DFT results

Ga2PSb [R-3m], (11-20) surface, 7.4 Å film by optB88-vdW (remark: doubtful: it includes the strain energy of another functional's geometry) -> γ_surf 0.6 J/m²
(11-20) InGaSb₂ surface [P3m1], 9.1 Å film by r²SCAN+rVV10 (remark: doubtful: it includes the strain energy of another functional's geometry) -> γ_surf 0.5 J/m²
(110) zinc blende ZnSe surface, 6.0 Å film by GGA-PBEsol -> γ_surf 0.5 J/m² [measured: surface energy 0.6 J/m² ((110) face, fracture energy, fracture experiments)]
B2 RuAl [Pm-3m], (110) surface, 10.6 Å film by r²SCAN (remark: doubtful: it includes the strain energy of another functional's geometry) -> γ_surf 2.5 J/m²
Ti5CN4 [Immm], (010) surface, 6.4 Å film by PET-OMat-S (machine-learned potential) -> γ_surf 1.2 J/m²
(110) FePtNi₂ surface [Pmmm], 6.4 Å film by EAM (force field) -> γ_surf 2.2 J/m²
(0001) CoAlO₃ surface [R-3], 17.1 Å film by TPSS (remark: doubtful: it includes the strain energy of another functional's geometry) -> γ_surf 1.6 J/m²
(11-20) ScInN₂ surface [R-3m], 8.2 Å film by GGA-PBE -> γ_surf 2.0 J/m²
(010) wolframite-type scandium orthotantalate surface, 5.7 Å film by GGA-PBEsol -> γ_surf 0.9 J/m²
(11-20) GaAlSbAs surface [R3m], 6.3 Å film by PET-OMat-S (machine-learned potential) -> γ_surf 0.5 J/m²
(110) MgAg surface [Pm-3m], 11.4 Å film by revPBE -> γ_surf 0.9 J/m²
(11-20) Tl₂TiF₆ surface [P-3m1], 8.8 Å film by GGA-PBEsol -> γ_surf 0.2 J/m²
(010) Pt₂GeSi surface [P2₁/m], 7.3 Å film by GGA-PBE -> γ_surf 1.2 J/m²
(110) MoGeSi surface [I4mm], 4.6 Å film by PET-OMAD-S (machine-learned potential) -> γ_surf 1.9 J/m²
(11-20) TaSnS₂ surface [P6₃/mmc], 8.2 Å film by GGA-PBEsol -> γ_surf 1.3 J/m²
YSc2InN4 [I-4m2], (100) surface, 9.3 Å film by PET-OMat-S (machine-learned potential) -> γ_surf 0.9 J/m²
(110) Ni₂MnIn surface [Fm-3m], 8.6 Å film by GGA-PBEsol (remark: doubtful: it includes the strain energy of another functional's geometry) -> γ_surf 1.9 J/m²
(010) Ru₃Rh surface [Pmmn], 8.6 Å film by GGA-PBEsol (remark: doubtful: it includes the strain energy of another functional's geometry) -> γ_surf 2.9 J/m²
(11-20) GaAl₂PAs₂ surface [P3m1], 4.0 Å film by PET-OMat-S (machine-learned potential) -> γ_surf 0.6 J/m²
(001) CoAl₂ surface [P2/m], 6.3 Å film by MACE-MPA-0 (machine-learned potential) -> γ_surf 1.7 J/m²
(11-20) B₂NP surface [R3m], 4.3 Å film by PET-OMat-S (machine-learned potential) -> γ_surf 0.9 J/m²
(101) BaSrCl₄ surface [P4/mmm], 16.3 Å film by r²SCAN (remark: doubtful: it includes the strain energy of another functional's geometry) -> γ_surf 0.2 J/m²
PdSeS [Pca21], (100) surface, 8.7 Å film by GGA-PBE (remark: doubtful: it includes the strain energy of another functional's geometry) -> γ_surf 0.5 J/m²
(11-20) LiGeSi surface [R3m], 7.7 Å film by PET-MAD-S 1.6 (machine-learned potential) -> γ_surf 0.8 J/m²